{"formula": "pristine InP(110)", "case": "surface P atom (bonded to 3 In, and to O of the adsorbate; 0.1 Å below the adsorbate-free surface's top heavy atom) beside reacted N2O (split into N2 (with no bond to the surface) and O (on P)), coverage 0.68 per nm²", "xc": "r²SCAN ΔSCF on r²SCAN+rVV10 geometries", "remark": "its lab check passed, but had no case like this; other products may be lower", "P 2p3/2 binding energy (referenced to the vacuum level of the adsorbate-free surface, calibrated to one measured line) [eV]": 134.64, "ΔBE(P 2p3/2) vs. the substrate peak [eV]": 1.32, "P 2p3/2 core-level shift excluding final-state screening, relative to the same line of the substrate [eV]": 0.89, "final-state term of ΔE_B(P 2p3/2) relative to the substrate peak [eV]": 0.43}
{"formula": "SiO2 on the polar faces of 4H-SiC (model 3)", "case": "added P atom (bonded to 3 C at 1.89 to 1.92 Å; 0.5 Å into the 4H-SiC from the interface at the Si face (0001) of 4H-SiC) at a Si dangling bond (backed by three C) with P in place of the Si (charge 0; 0.5 Å into the 4H-SiC from the interface at the Si face (0001) of 4H-SiC) in a stack", "xc": "r²SCAN ΔSCF on HSE06 geometries", "remark": "atoms' shifts narrowly missed their lab check; one small model of the interface", "P 2p3/2 core-electron binding energy (CEBE) from the 4H-SiC VBM, with one-line calibration to experiment [eV]": 128.94}
{"formula": "nitrided SiO2/Si(001)", "case": "added P atom (bonded to 3 O at 1.63 to 1.64 Å; 5.9 Å into the amorphous SiO2 from the interface) at a Si dangling bond (backed by three O) with P in place of the Si (charge 0; 5.9 Å into the amorphous SiO2 from the interface) in a stack", "xc": "r²SCAN ΔSCF on HSE06 geometries", "remark": "atoms' shifts narrowly missed their lab check; one small model of the interface", "P 2p3/2 peak position in binding energy (zero at the Si VBM, one-point experimental calibration) [eV]": 133.13}